First-principles data

When CdBr2Cl3 (space group P1) (no spin) is calculated with r²SCAN+rVV10, the enthalpy of formation is -0.72 eV atom⁻¹.
When AlMoO3 (space group P21/m) is calculated with r²SCAN+U, the theoretical band gap is 3.44 eV.
When wurtzite-derived BeCN2 is calculated with r²SCAN+rVV10, the volumetric mass density is 3.33 g cm⁻³ and the cohesive energy per atom is 5.83 eV atom⁻¹.
We ran r2SCAN meta-GGA on Fe7Ge (space group I4/mmm) and found that its enthalpy of formation is 0.01 eV atom⁻¹.
When the niobium molybdenum gallium boride NbMo2GaB4 (space group Pmmm, No. 47) is calculated with r2SCAN meta-GGA, the magnetic moment per atom is 0.00 Bohr magnetons per atom.
We ran HSE06 hybrid DFT on CuFeO(AsO4) (space group Pnnm, No. 58) and found that its theoretical minimum direct band gap is 3.72 eV and its theoretical E_g (with SOC) is 3.67 eV.
We ran r²SCAN+U+rVV10 on SnVF4 (space group P21/c) and found that its volumetric mass density is 4.75 g cm⁻³, its decomposition energy ΔE_d (compound minus competing phases) is 51 meV per atom and its density of states at the Fermi level is 0.12 per eV per atom.
When the cadmium tin antimonide CdSn5Sb2 (space group I-42m, No. 121) is calculated with r²SCAN+rVV10, the shear modulus μ is 17 GPa and the Young's modulus E is 45 GPa.
We ran r2SCAN meta-GGA on the strontium tantalum oxide SrTa3O4 (space group Amm2, No. 38) and found that its volume per atom is 14.2 Å³ per atom.
When the indium antimonide InSb (space group C2/m, No. 12) (start: HSE06) is calculated with G₀W₀@HSE06 with spin-orbit coupling, the G0W0 class margin is 0.55 eV, the E_inv (G0W0, negative for inverted bands) is -0.55 eV and the lasting inversion energy from one-shot GW is -0.55 eV.
We ran r²SCAN+U on Ti2SiO6 (space group P42/mnm, No. 136) and found that its enthalpy of formation is -3.15 eV atom⁻¹.
We ran PET-MAD, harmonic, on a structure that the potential relaxed and DFT didn't on Sr2ZnSiS5 (space group P21/c, No. 14) and found that its lowest Γ-point optical phonon frequency from a machine-learned potential (negative if imaginary) is 36 1/cm, its ML-potential frequency of the top Gamma-point phonon excluding the LO shift is 541 1/cm, its lowest phonon frequency at cell-doubling wavevectors from a machine-learning potential (negative if imaginary) is -19 1/cm, its largest imaginary phonon frequency from a machine-learning potential (given as negative, 0 if none) is -19 1/cm and its upper limit of the phonon spectrum predicted by an ML potential is 548 1/cm.
We ran r2SCAN meta-GGA on the lithium nickel copper nitride Li6Ni2CuN3 (space group C2/m, No. 12) and found that its shear modulus μ is 46 GPa and its Young's modulus E is 116 GPa.
When the silver magnesium hafnium oxide Ag2MgHfO4 (space group C2/m, No. 12) is calculated with r2SCAN meta-GGA, the magnetic moment per atom is 0.00 Bohr magnetons per atom.
We ran r²SCAN+rVV10 on MnZrSe3 (space group P21/m) and found that its enthalpy of formation is -1.30 eV atom⁻¹.
When NbNSe (space group Pmmn, No. 59) is calculated with r²SCAN+rVV10, the volume per atom is 18.6 Å³ per atom.
We ran r2SCAN meta-GGA on Ti4O3N2 (space group Immm, No. 71) and found that its volumetric mass density is 4.70 g cm⁻³, its cohesive energy per atom is 6.45 eV atom⁻¹ and its density of states at the Fermi level is 0.473 per eV per atom.
When the gallium aluminum molybdenum telluride GaAl2MoTe6 (space group C2, No. 5) is calculated with r²SCAN+rVV10, the enthalpy of formation is -0.36 eV atom⁻¹.
When CrVO4-type TiPO4 is calculated with r²SCAN+U, the shear modulus μ is 66 GPa and the Young's modulus E is 165 GPa.
When ErFeZn2 (space group C2) is calculated with r2SCAN meta-GGA (remark: 4f moments left out; the magnetic order is undecided), the highest magnetic moment on any atom is 2.41 Bohr magnetons, the magnetic polarization J is 0.10 T, the absolute DOS spin polarization at E_F is 4 % and the magnetic energy difference ΔE = E_other − E_FM (lowest-energy other order) is -7 meV per magnetic atom.
We ran r²SCAN+rVV10 on AuZn2Bi (space group P21/m) and found that its volume per atom is 20.1 Å³ per atom.
We ran r2SCAN meta-GGA on La3O4F (space group P-1) and found that its volumetric mass density is 5.83 g cm⁻³, its decomposition energy ΔE_d (compound minus competing phases) is 30 meV per atom and its cohesive energy per atom is 6.83 eV atom⁻¹.
When a (001) slab of Y-Fe compound YFe (space group Pnma, No. 62) (no spin) is calculated with DFT (PBEsol), the surface energy per unit area is 1.57 J/m2.
We ran r2SCAN meta-GGA on ScMgMn2Ge2 (space group P4mm) and found that its volumetric mass density is 5.18 g cm⁻³, its cohesive energy per atom is 3.80 eV atom⁻¹ and its density of states at the Fermi level is 0.305 per eV per atom.
When CrB-type MnB is calculated with r2SCAN meta-GGA, the theoretical band gap is 0.00 eV. In experiments on MnB (Pnma), the band gap is 0 eV (a metal, no gap).
We ran r²SCANh on Sr27Se20S6 (space group Fm-3m, No. 225) and found that its volume per atom is 30.7 Å³ per atom.
We ran r2SCAN meta-GGA on a (001) slab of zirconium oxide Zr4O (space group Cmce, No. 64) and found that its electron work function is 4.17 eV.
When the magnesium nickel iron oxide Mg6Ni3Fe2O12 (space group C2/m, No. 12) is calculated with r²SCAN+U (remark: the magnetic order is undecided), the highest magnetic moment on any atom is 4.01 Bohr magnetons, the magnetic polarization J is 0.42 T and the magnetic energy difference ΔE = E_other − E_FM (lowest-energy other order) is -53 meV per magnetic atom.
We ran r²SCAN+U on C2/c clinoferrosilite (FeSiO3) and found that its enthalpy of formation is -2.48 eV atom⁻¹. In experiments on FeSiO3 (ferrosilite, Pbca), the formation enthalpy is -1194.4 kJ/mol (298.15 K).
When Ti2NbCr3Si3 (space group Amm2) is calculated with r2SCAN meta-GGA, the bulk modulus is 150 GPa.
When the zinc tin selenide Zn3SnSe5 (space group P21, No. 4) is calculated with r²SCAN+rVV10, the volume per atom is 24.6 Å³ per atom.
When the hafnium zirconium tungsten nitride Hf2ZrWN6 (space group Pmm2, No. 25) is calculated with r2SCAN meta-GGA, the enthalpy of formation is -1.23 eV atom⁻¹.